Calculated properties

formula & symmetry & system & functional & result \\
\hline
Si$_2$CN$_4$ & Aea2 & - & mBJ & calculated largest eigenvalue gap in the neighborhood of the Fermi level 5.899 eV; calculated E$_{LUMO}$ − E$_{HOMO}$ 5.899 eV \\
ordered YNiAl$_{1.5}$Ga$_{0.5}$ & Cm & - & MACE-MPA-0 (machine-learned potential) & formation energy from the elements -0.65 eV atom⁻¹ \\
B20 CoSi & P213 & W substituting for Co, 1 in 16 & WC & calculated E$_{LUMO}$ − E$_{HOMO}$ 0.000 eV \\
NaGaO$_2$ & I$\bar{4}$2d & (110) surface plane, 7.3 Å film & SevenNet-0 (machine-learned potential) & surface energy 1.02 J/m^2 \\